First-principles data

- SrZn3Ga2 [C2/m]: r²SCAN main component Vzz of the EFG tensor at Sr 0.45 ×10²¹ V/m², quadrupole asymmetry parameter for strontium 0.70, Sr NQCC (absolute value) 3.34 MHz, max. NQR freq. (Sr) 0.534 MHz
- YAu2ZnAl [I-4m2]: r²SCAN main component Vzz of the EFG tensor at Al -1.44 ×10²¹ V/m², quadrupole asymmetry parameter for aluminum 0.00, Al NQCC (absolute value) 5.11 MHz, max. NQR freq. (Al) 1.53 MHz
- Y3Pt2Sn3 [P-62m]: r²SCAN main component Vzz of the EFG tensor at Y 6.40 ×10²¹ V/m², quadrupole asymmetry parameter for yttrium 0.52, main component Vzz of the EFG tensor at Sn -10.2 ×10²¹ V/m², quadrupole asymmetry parameter for tin 0.50
- K3NaHg2F9 [P-3m1]: r²SCAN main component Vzz of the EFG tensor at Na -0.17 ×10²¹ V/m², quadrupole asymmetry parameter for sodium 0.00, Na NQCC (absolute value) 0.423 MHz, max. NQR freq. (Na) 0.212 MHz
- TlCoTiS3 [P21/m]: r²SCAN main component Vzz of the EFG tensor at Ti -1.96 ×10²¹ V/m², quadrupole asymmetry parameter for titanium 0.16, Ti NQCC (absolute value) 11.7 MHz, max. NQR freq. (Ti) 2.50 MHz
- LaMoF6 [C2/m]: r2SCAN+U main component Vzz of the EFG tensor at La 20.2 ×10²¹ V/m², quadrupole asymmetry parameter for lanthanum 0.26, La NQCC (absolute value) 100 MHz, max. NQR freq. (La) 21.4 MHz, main component Vzz of the EFG tensor at Mo -7.13 ×10²¹ V/m², quadrupole asymmetry parameter for molybdenum 0.55
- Zn2Ti3O8 [C2/m]: r²SCAN main component Vzz of the EFG tensor at Zn 3.75 ×10²¹ V/m², quadrupole asymmetry parameter for zinc 0.19, Zn NQCC (absolute value) 11.0 MHz, max. NQR freq. (Zn) 3.29 MHz
- MgTeO4 [P2_1/c]: r²SCAN main component Vzz of the EFG tensor at Mg -1.31 ×10²¹ V/m², quadrupole asymmetry parameter for magnesium 0.88, Mg NQCC (absolute value) 6.32 MHz, max. NQR freq. (Mg) 1.70 MHz, main component Vzz of the EFG tensor at Te -28.6 ×10²¹ V/m², quadrupole asymmetry parameter for tellurium 0.13
- Co6Zn5Ge [P2/m]: r²SCAN main component Vzz of the EFG tensor at Ge -2.77 ×10²¹ V/m², quadrupole asymmetry parameter for germanium 0.02, Ge NQCC (absolute value) 13.1 MHz, max. NQR freq. (Ge) 2.19 MHz
- CuGeIrS4 [Imma]: r²SCAN main component Vzz of the EFG tensor at Cu 0.187 ×10²¹ V/m², quadrupole asymmetry parameter for copper 0.90, Cu NQCC (absolute value) 0.993 MHz, max. NQR freq. (Cu) 0.560 MHz, main component Vzz of the EFG tensor at Ge -4.97 ×10²¹ V/m², quadrupole asymmetry parameter for germanium 0.21
- Tl2NpI2Cl4 [I4/mmm]: r2SCAN+U main component Vzz of the EFG tensor at Cl 2.46 ×10²¹ V/m², quadrupole asymmetry parameter for chlorine 0.81, Cl NQCC (absolute value) 4.87 MHz, max. NQR freq. (Cl) 2.69 MHz
- YRh4CuSn2 [R-3m]: r²SCAN main component Vzz of the EFG tensor at Y -3.78 ×10²¹ V/m², quadrupole asymmetry parameter for yttrium 0.00, main component Vzz of the EFG tensor at Cu -0.62 ×10²¹ V/m², quadrupole asymmetry parameter for copper 0.00, Cu NQCC (absolute value) 3.29 MHz, max. NQR freq. (Cu) 1.65 MHz